rutile TiO2 with 1 Mg for Ti and 1 O vacancy in 8 formula units, lowest arrangement found, (101) film clamped to the lattice of MoO2, space group P1, the ideal rutile cell's axes, single domain at 0 K and fixed strain
functional: r2SCAN+rVV10 with PBEsol's Born charges and ε∞
remark: this method missed its lab check; for one orientation of the dopants; the cell is polar, so this may be a frozen ferroelectric's response; r2SCAN+rVV10 missed a lab check of how strain shifts anatase's soft mode; undoped rutile TiO2 comes out much too soft
change in out-of-plane polarization from 0 to 1 MV/cm, for the softer sign of the field: 8.52 μC/cm2
volumetric energy storage density (ESD) at 1 MV/cm across the film thickness in the softer bias polarity: 4.53 J/cm³

SiO₂/Si(111) interface, Si atom (bonded to 4 Si at 2.36 Å; 8.0 Å into the Si from the interface) in a stack
functional: PBEsol ΔSCF on HSE06 geometries
remark: atoms' shifts narrowly missed their lab check; one small model of the interface; the frozen core made Si's shifts 12% too large in test molecules
Si 2p core-level shift with respect to the mean binding energy in the silicon interior: 0.00 eV
Si 2p BE shift due to initial-state effects, relative to the average BE inside the Si: 0.00 eV
core-hole screening contribution to the Si 2p shift with respect to the average line inside the elemental silicon: 0.00 eV

amorphous InGaZnO_x (In/Ga/Zn molar ratio 5/1/6), Zn atom (bonded to 4 O; 4.00 Å from the defect) at an O vacancy holding two H (charge 0; as two H on metals; the missing O was bonded to 2 In and 1 Ga; nearest metals Ga at 1.8 Å, In at 2.1 Å, Zn at 3.0 Å, In at 3.2 Å and Zn at 3.4 Å)
functional: HSE06 on r2SCAN geometries
remark: such values missed their lab check; a learned potential made the glass; includes a lasting rearrangement of the glass
⁶⁷Zn C_Q: 21.4 MHz

isolated neutral Ni–Nb atom pair, lowest electronic state found, relative to the separated-atom limit
functional: scalar-relativistic MP2
remark: not checked against measurements
interaction energy at a separation of 0.7 Å: 539.7 eV
interaction energy at a separation of 1.1 Å: 61.10 eV
interaction energy at a separation of 1.2 Å: 34.77 eV

gas-phase dissociation PMe2(SMe)⁺ → PMe(SMe) + CH3⁺
functional: ωB97M-V//ωB97X-D3(BJ)
remark: not checked against measurements
D(0 K): 4.92 eV

tetragonal (P42/nmc) ZrO2 with La on 6.25% of the cation sites, compensating vacancies on 1.56% of the O sites and uncompensated vacancies on 3.12% of the O sites, stress-free, one quasi-random Zr30La2O61 cell
functional: LDA
remark: not checked against measurements
ε_∞ (mean): 6.26

amorphous HfO₂ surface with an OH density of 6.7 nm⁻², HfCl4 adsorbed on a full inhibitor layer of bis(dimethylamino)dimethylsilane (bound by SiMe2(NMe2)2 + H* → SiC4H12N* + C2H7N; 1.7 per nm²), less one molecule per cell,, 1.19 nm² supercell, gas pressure 10 Pa
functional: transition-state theory on HSE06-D3(BJ)//r2SCAN+rVV10
remark: not checked against measurements; one patch of a glass that a learned potential made; with estimated vibrations
log₁₀ of the equilibrium fractional surface coverage of the undissociated molecule at 250 °C, reactions excluded: 0.0

clean Rh(111), Cl atom (bonded to 3 Rh of the surface) of the adsorbed product of the step MoO2Cl2 → MoO2Cl* + Cl*, θ = 1.01 nm⁻²
functional: r2SCAN ΔSCF on r2SCAN+rVV10 geometries
remark: its lab check passed, but had no case like this; the product may have lower forms
BE(Cl 2p3/2) relative to the Fermi edge with single-line experimental calibration: 198.51 eV

pseudomorphic palladium monolayer on ruthenium (0001)
functional: r2SCAN+rVV10
remark: the added element's arrangement is assumed
d-band centre of top-layer Pd with respect to E_F: -2.31 eV

(Zn, Ta) co-doped rutile TiO₂ with 2 Zn and 4 Ta on Ti sites in 12 formula units, lowest arrangement found, stress-free, space group Cmm2
functional: HSE06 on r2SCAN+rVV10 geometries
remark: not checked against measurements
calculated band-gap energy: 3.9 eV

clean Ag(100) surface after uptake of 6.0 Cl atoms/nm², reaction 1/2 Cl2(g) → Cl(surface), simulation cell with a 1.33 nm² cross-section parallel to the surface
functional: rev-vdW-DF2//r2SCAN+rVV10
remark: r2SCAN+rVV10 missed its lab check
coverage-averaged reaction energy, 0 → this coverage: -1.77 eV
incremental reaction energy, averaged from 3.0 per nm² up to this coverage: -1.73 eV

adsorbate-free Si(001)-(2×1), reaction Si2H6(g) → Si2H5* + H* (dissociative adsorption) at facing atoms of two dimer rows (bare Si and bare Si), cell cross-section 2.36 nm² parallel to the surface
functional: r2SCAN+rVV10
remark: the saddle may be that of another motion
d(Si–Si) at the TS (bond formed): 3.57 Å
d(H–Si) at the TS (bond formed): 1.77 Å
d(Si–H) at the TS (bond cleaved): 1.58 Å
lower limit of the transition-state imaginary frequency: 52 cm⁻¹

the reaction CH3NC(CH2)NCH3* → CH3NCCH2* + CH3N* on Si-terminated IrSi(011) (axes b < a < c)
functional: harmonic transition-state theory on rev-vdW-DF2
remark: this method missed its lab check on barriers
log10 k_fwd (s⁻¹) at 200 °C: 2.2
log10 k_fwd (s⁻¹) at 300 °C: 4.2
log10 k_fwd (s⁻¹) at 400 °C: 5.5
log10 of the reverse rate constant in s⁻¹ at 300 °C, per site at unit coverages: 5.5

gas-phase reaction SbH2(OtBu) → SbH + tBuOH
functional: CCSD(T)//PBE0-D3(BJ)
remark: not checked against measurements
reaction enthalpy at 298 K: 85.7 kJ/mol

amorphous InGaZnO_x (In/Ga/Zn molar ratio 1/1/2), metal atom (of those within 4 Å) whose 1s level changes most at interstitial H (charge +1)
functional: LAK ΔSCF on r2SCAN geometries
remark: not checked against measurements; a learned potential made the glass; without the cell's charged background, about 0.2 eV higher per unit of positive charge; some sites include a lasting rearrangement of the glass
average In 3d chemical shift at 4 indium sites from the mean indium binding energy in the defect-free film: 0.17 eV
In 3d XPS binding-energy shift from the element's average in the defect-free film (lowest of 4 sites occupied by In): 0.01 eV
highest In 3d core-level shift among 4 In sites, relative to the mean In 3d binding energy of the defect-free film: 0.26 eV
average Zn 2p chemical shift at 12 zinc sites from the mean zinc binding energy in the defect-free film: 0.21 eV
Zn 2p XPS binding-energy shift from the element's average in the defect-free film (lowest of 12 sites occupied by Zn): -0.30 eV
highest Zn 2p core-level shift among 12 Zn sites, relative to the mean Zn 2p binding energy of the defect-free film: 0.59 eV

H interstitial in amorphous In-Ga-O (In:Ga = 2:1), site average
functional: HSE06 (relaxed in HSE06)
remark: a learned potential made the glass; not checked against measurements; the RPA puts such levels lower in energy; some of its traps are shallow in r2SCAN, and may ionise in a larger cell
(1+/1−) CTL below the CBM: -0.95 eV
(+1/-1) charge transition level below the conduction band minimum, after any downhill hop in each charge state: -0.97 eV

gas-phase reaction Hf(CH2Ph)(NMe2)3 → Hf(NMe2)3 + CH2Ph
functional: PBE0-D3(BJ)
interatomic distance from hafnium to the carbon atom of the leaving ligand in the reactant: 2.268 Å
overall Wiberg-Mayer bond order between the leaving ligand and the rest of the complex: 0.68
reciprocal of the compliance constant of the bond that breaks: 160 N/m
Bader charge of the leaving ligand in the reactant: -0.62 e
vertical bond dissociation energy, electronic energy only: 350 kJ/mol

MoO(NH₃)Cl₄* decomposition to MoO(NH₂)Cl₄* + H* over Mo/N-terminated β-Mo₂N(001)
functional: rev-vdW-DF2
remark: this method puts whole depositions too far uphill
ΔE_rxn (species adsorbed separately): 0.03 eV

amorphous In-Ga-Zn oxide (In:Ga:Zn = 2:3:1), O atom (bonded to 3 Ga; 2.77 Å from the defect) at an O vacancy (charge 0; the missing O was bonded to 1 In and 2 Ga; nearest metals Ga at 1.5 Å, Ga at 1.5 Å, In at 2.3 Å, Ga at 2.7 Å and Ga at 3.5 Å)
functional: r2SCAN
remark: not checked against measurements; a learned potential made the glass; with the core hole its sign may differ
initial-state O 1s core-level binding energy shift relative to the O average in the defect-free film: 0.23 eV
O 1s BE shift (initial state only, same atom, defective minus pristine): -0.06 eV

bare Mo(110), Cl atom (in Cl3MoO; bonded to Mo, and to 2 Mo of the surface; one of 2 alike) of the adsorbed product of the step MoOCl4 → MoOCl3* + Cl*, coverage 0.89 per nm²
functional: RPBE ΔSCF on r2SCAN+rVV10 geometries
remark: its lab check passed, but had no case like this; the product may have lower forms
BE(Cl 2p3/2) relative to the Fermi edge with single-line experimental calibration: 199.20 eV

gas-phase reaction SiMe3(NEt2) + HF → SiMe3F + HNEt2
functional: transition-state theory on ωB97M(2)//PBE0-D3(BJ)
remark: not checked against measurements; the barrier from the reactants' complex may be much higher
lg(k′/s⁻¹) at 200 °C and 100 Pa coreactant partial pressure, pseudo-first-order: 0.2
lg(k′/s⁻¹) at 300 °C and 100 Pa coreactant partial pressure, pseudo-first-order: 0.5
lg(k′/s⁻¹) at 400 °C and 100 Pa coreactant partial pressure, pseudo-first-order: 0.7

β-Si₃N₄, (B_Si + C_Si) complex, charge 0, spin 1/2, about C1 symmetry, nucleus: N with 3 Si at 1.75 to 1.76 Å, 2.78 Å from the atom with the most spin
functional: DD-PBE0 on HSE06 geometries
¹⁴N isotropic hyperfine coupling constant: 6.19 MHz
¹⁴N anisotropic hyperfine constant b (A∥ = a + 2b): 3.92 MHz
¹⁴N quadrupole coupling constant e²qQ/h: -1.96 MHz
net spin within the atom's Voronoi cell: 0.067 electrons

CH₂CCHCC* → CHCCHCC* + H* on Al/Ni-terminated NiAl(110)
functional: r2SCAN+rVV10//rev-vdW-DF2
remark: the same calculation in rev-vdW-DF2 missed its lab check
activation energy from the adsorbed reactant: 1.09 eV

the gas-phase ion-pair formation e⁻ + MoOClBr → MoOCl⁺ + Br⁻ + e⁻
functional: B2GP-PLYP-D3(BJ)//ωB97X-D3(BJ)
remark: not checked against measurements
thermodynamic threshold energy at 0 K: 8.86 eV

a-Al₂O₃ between tungsten (110) contacts, O atom (bonded to 1 Al at 1.77 Å and 1 W at 1.89 Å with an angle of 150°; 2.3 Å into the amorphous Al2O3 from the electrode's outer plane) in a stack
functional: r2SCAN
remark: one small model of the interface; the stack has a lower, rebuilt form
Bader atomic charge Q_B(O) in the electronic ground state: -1.39 e
core-hole-induced increase in on-site electron occupation for bands within about 1 eV of E_F: -0.02

low quartz (SiO₂), Irᵢ, M_tot = 0 μ_B at q = -1, M_tot = 1 μ_B at q = -2, metastable state at q = -1
functional: HISS + one-dimensional multiphonon theory with HSE06 coupling
remark: the repulsion is overstated; such values missed their lab check badly, and real capture can be far faster
direct MPE electron capture cross section at room temperature (initial charge -1): 3.1e-19 cm²

fluorite CoSi₂(111)/CoSi₂(111) interface (Si termination on both sides) with 8.2 × 10¹⁴ H atoms/cm², bottom-to-top order, close-packed directions parallel, both leads aligned
functional: r2SCAN
remark: an idealized interface
q_Bader(H), interlayer average: -0.44 e
smallest distance between an hydrogen atom and any silicon atom: 1.64 Å
smallest distance between an hydrogen atom and any cobalt atom: 1.59 Å

normal-density amorphous SiO₂ prepared by bond switching with a single Mg interstitial, charge q = +2, average of all cells
functional: r2SCAN
remark: the glass is a bond-switching model
Mg Bader charge, transition-state configuration of migration: 1.78 e
total spin moment at the transition state (TS) of the hop: 0 μB
d_min(Mg–X), X = any atom, migration saddle point: 1.97 Å
E_strain of the glass (transition state of migration): 2.27 eV

LiMg₂Tl (space group Fm3̄m)
functional: r2SCAN + Boltzmann transport with electron-phonon scattering
remark: this method missed its lab check on Hall coefficients for a constant mean free path; the lattice has imaginary phonons at 295 K in one or more functionals
initial slope dρ_H/dB of the ordinary Hall resistivity at 295 K (negative if electron-like): 8.85 ×10⁻¹⁰ m³/C
Hall mobility limited by electron-phonon scattering at T = 295 K: 31 cm²/(V s)

gaseous InH3(NHMe2)⁺, doublet, in loosely held pieces, cation of: (dimethylamine)trihydridoindium
functional: ωB97X-D3(BJ)
charge on the In atom from Hirshfeld population analysis (HPA): 0.44 e
Hirshfeld ρ_s(In): 0.74

a-InGaZnO₄ (low density, 4.75 g/cc), O atom (bonded to 1 In and 2 Zn; 2.98 Å from the defect) at interstitial H (charge +1; as a hydroxyl; nearest metals Zn at 2.4 Å, Ga at 2.5 Å, Zn at 2.7 Å, Zn at 3.3 Å and Zn at 3.3 Å)
functional: r2SCAN
remark: such values missed their lab check; a learned potential made the glass; includes a lasting rearrangement of the glass
nuclear quadrupole coupling constant C_Q of ¹⁷O: 5.69 MHz
asymmetry parameter of the nuclear quadrupole interaction: 0.11

fcc Cu(111) / 7 atomic planes of N-terminated WC-type TaN(0001) / fcc Cu(111) junction, bottom/middle/top, surface cell ratio 4:3:4, ε_max = 0.4%, in-plane rotation of close-packed rows between adjacent crystals 30° (lower interface), 30° (upper interface), twin-related leads
functional: r2SCAN
remark: an idealized interface
interlayer distance from the TaN to the overlying Cu: 1.65 Å
minimum N-Cu distance at the interface between the TaN and the upper Cu: 1.88 Å
minimum Ta-Cu distance at the interface between the TaN and the upper Cu: 2.91 Å